Computed values

With MACE-MPA-0 (machine-learned potential), we obtain for ZrSi₅N₈ [Pm] (remark: without LO-TO splitting) a highest-frequency Γ mode without LO–TO splitting of 938 cm⁻¹.

With PBEsol, we obtain for ZrTi₂N₂O [I4mm] (under biaxial strain of +1.5% in the (100) plane, other dimensions fixed) an average nearest-neighbor distance of 2.116 Å, a minimum first-shell distance around O of 2.163 Å and a maximum first-shell O–neighbour separation r_max of 2.315 Å.

Calculations on the hafnium tungsten carbide HfW₃C₂ [P6₃/mmc] (-2% (0001) biaxial strain) with PET-OMAD-S (machine-learned potential) yield an E_strain of 10.35 meV/atom and a mean biaxial stress (tension positive) of -6.351 GPa.

Calculations on NbGe₃O₈ [R-3m] (under an applied pressure of 2.5 GPa) with PBEsol yield a cell length a of 3.445 Å, a unit-cell parameter c of 32.94 Å, a D_calc of 6.456 g/cm^3, an average nearest-neighbor distance of 2.028 Å and an average distance from the Ge site to its 8 nearest neighbors of 2.092 Å.

With r2SCAN, we obtain for the barium strontium hafnium oxide BaSrHf₂O₆ [P4/mmm] (-1% [001] uniaxial strain) an average electron effective mass of 0.48 m0.

With SevenNet-0 (machine-learned potential), we obtain for ordered AlAs₀.₅Sb₀.₅ [R3m] (+2.4% (10-10) biaxial strain) (remark: without LO-TO splitting) a highest-frequency Γ mode without LO–TO splitting of 295 cm⁻¹.

With PET-OMAD-S (machine-learned potential), we obtain for Zn6S3Te2Se [P31m] a volume per atom of 22.5 A^3/atom.

Calculations on NaBaHfBiO₆ [F-43m] (uniaxially strained by -2.25% along [110], zero transverse strain) with CHGNet 0.3.0 (machine-learned potential) yield an E_strain of 3.413 meV/atom and a tension-positive uniaxial stress of -4.601 GPa.

Calculations on Mg3SnO4 [Pm-3m] with LAK yield a volume per atom of 11.9 A^3/atom.

With PBE+D3, we obtain for the barium calcium silicide Ba₂CaSi₆ [P-3m1] (remark: doubtful: it includes the strain energy of another functional's geometry) a formation energy of -0.39 eV per atom.

With PBE, we obtain for TiIn intermetallic [R-3m] a cell length a of 3.099 Å, a unit-cell parameter c of 14.50 Å, a D_calc of 6.718 g/cm^3, an average nearest-neighbor distance of 3.007 Å and a minimum In–neighbor distance d_min of 3.007 Å.

With PBEsol, we obtain for the sodium molybdenum oxide NaMo₂O₄ [Fd-3m] (remark: not the ground state; doubtful) a largest atomic spin magnetic moment of 1.115 μB.